Calculated properties

Mg2NiPd [Fm-3m] | DFT (r2SCAN) | mean Bader effective charge QB of Mg: 1.57 e | mean Bader effective charge QB of Ni: -1.21 e | mean Bader effective charge QB of Pd: -1.94 e
C24H42As2Cl2Pd [P-1] | r2SCAN+rVV10 | Vzz at the As nucleus: -13.8 ×10²¹ V/m² | As-site field-gradient asymmetry parameter: 0.13 | absolute value of the nuclear quadrupole coupling constant of arsenic: 104 MHz | highest pure quadrupole resonance frequency of arsenic: 52.1 MHz | Vzz at the Cl nucleus: 19.0 ×10²¹ V/m² | Cl-site field-gradient asymmetry parameter: 0.11